First-principles data

With DFT-r2SCAN, we obtain for RbAlF4 in P4/mmm an εp of occupied Rb states of -6.80 eV.
Calculations on PdCo2Cl6 in P-3m1, #164 with r2SCAN+U yield a volumetric mass density of 3.57 g/cm3 and a formation energy with respect to competing phases of 27 meV atom⁻¹.